We ran r2SCAN on Mn$_2$Co$_3$IrGa$_2$ (P$\bar{4}$m2) and found that its magnetisation is 1.07 T and its spin polarisation at Fermi level is 17 %.
When TiNb2Mn3 (P4/mmm) is calculated with r2SCAN, the magnetisation is 0.072 T and the spin polarisation at Fermi level is -51 %.
We ran r2SCAN on NaPu(PO4)2 (C2/m) and found that its magnetisation is 0.20 T.
We ran r2SCAN on MnNi$_3$Cu (C2) and found that its magnetisation is 1.17 T and its spin polarisation at Fermi level is -61 %.
We ran r2SCAN+U on Ca$_2$MnF$_6$ (P4$_2$/mnm) and found that its magnetisation is 0.43 T.
When Ag$_3$CrTi$_3$S$_8$ (R$\bar{3}$m) is calculated with r2SCAN, the magnetisation is 0.042 T and the spin polarisation at Fermi level is -100 %.
We ran r2SCAN+U on Fe7O2F14 (P-1) and found that its magnetisation is 0.48 T.
We ran r2SCAN on Sr2ScRhO6 (Fm-3m) and found that its magnetisation is 0.18 T and its spin polarisation at Fermi level is -100 %.
We ran r2SCAN+rVV10 on K$_3$GdI$_6$ (C2) and found that its magnetisation is 0.18 T.
We ran r2SCAN+rVV10 on AcNb$_6$Cl$_{18}$ (R$\bar{3}$) and found that its magnetisation is 0.018 T.
When Ba2Ti2Fe2As4O (I4/mmm) is calculated with r2SCAN, the magnetisation is 0.064 T and the spin polarisation at Fermi level is 27 %.
When Ni2Rh5Pt2 (C2/m) is calculated with r2SCAN, the magnetisation is 0.57 T and the spin polarisation at Fermi level is -7 %.
When SrEu(CN2)Br2 (Cm) is calculated with r2SCAN, the magnetisation is 0.51 T.
We ran r2SCAN+rVV10 on CsPuGeSe$_4$ (P$\bar{1}$) and found that its magnetisation is 0.27 T.
We ran r2SCAN on CaCo$_4$Zn$_8$ (I4/mmm) and found that its magnetisation is 0.35 T and its spin polarisation at Fermi level is 17 %.
When La$_4$CuTe$_3$ (Cmmm) is calculated with r2SCAN+rVV10, the magnetisation is 0.042 T and the spin polarisation at Fermi level is -26 %.